Calculated properties

a crystalline ReW gate on a-ZrO₂, interfacial oxygen 4.5 nm⁻² was studied in r²SCAN (remark: a learned potential made the glass), where its workfunction of the detached gate metal equals 5.400 eV and its unrelaxed work of separation equals 2.685 J/m2.
Within r²SCAN, a crystalline NbZrN₂ gate on a-ZrO₂, interfacial oxygen 2 nm⁻² (remark: a learned potential made the glass) is found to have a workfunction of the detached gate metal of 4.641 eV and an unrelaxed work of separation of 3.861 J/m2.
a Mn₃Zr gate on a-Al₂O₃ was studied in r²SCAN (remark: a learned potential made the glass), where its workfunction of the detached gate metal equals 3.416 eV and its unrelaxed work of separation equals 2.765 J/m2.
Within r²SCAN, a crystalline lutetium gate on a-Al₂O₃, interfacial oxygen 2 nm⁻² (remark: a learned potential made the glass) is found to have a workfunction of the detached gate metal of 3.185 eV and an unrelaxed work of separation of 4.378 J/m2.
a crystalline MoNi gate on a-HfO₂, interfacial oxygen 7 nm⁻² was studied in r²SCAN (remark: a learned potential made the glass), where its workfunction of the detached gate metal equals 5.553 eV and its unrelaxed work of separation equals 2.730 J/m2.
a Ta₃Sc gate on a-Al₂O₃ was studied in r²SCAN (remark: a learned potential made the glass), where its workfunction of the detached gate metal equals 3.148 eV and its unrelaxed work of separation equals 3.745 J/m2.
a crystalline MoAlC₂ gate on a-HfO₂, interfacial oxygen 2 nm⁻² was studied in r²SCAN (remark: a learned potential made the glass), where its workfunction of the detached gate metal equals 4.902 eV and its unrelaxed work of separation equals 3.184 J/m2.
a largely disordered SrW gate on a-HfO₂ was studied in r²SCAN (remark: a learned potential made the glass), where its workfunction of the detached gate metal equals 2.761 eV and its unrelaxed work of separation equals 3.271 J/m2.
a largely disordered Zn₃Mo gate on a-HfO₂, interfacial oxygen 7 nm⁻² was studied in r²SCAN (remark: a learned potential made the glass), where its workfunction of the detached gate metal equals 4.861 eV.
Within r²SCAN, AlTi on amorphous ZrO2 (remark: a learned potential made the glass) is found to have a workfunction of the detached gate metal of 3.744 eV and an unrelaxed work of separation of 2.911 J/m2.
Within r²SCAN, a crystalline NbWC₂ gate on a-Al₂O₃ (remark: a learned potential made the glass) is found to have a workfunction of the detached gate metal of 3.896 eV and an unrelaxed work of separation of 1.080 J/m2.
Within r²SCAN, a crystalline NbTa gate on a-ZrO₂, interfacial oxygen 2 nm⁻² (remark: a learned potential made the glass) is found to have a workfunction of the detached gate metal of 4.696 eV and an unrelaxed work of separation of 3.510 J/m2.